DFT results

## Cl diffusion in bulk hcp Ru
PBEsol results
remark: the same calculation in r2SCAN missed its lab check
vacancy-mediated migration barrier of substitutional Cl on Ru sites, as an Cl–vacancy pair: 2.86 eV
migration barrier of the Cl interstitial or interstitialcy: 0.96 eV